DFT results

RPA@PBEsol run on Co4Hf3V (Im-3m) (remark: doubtful: it includes the strain energy of another functional's geometry) finished: E_form = -0.24 eV per atom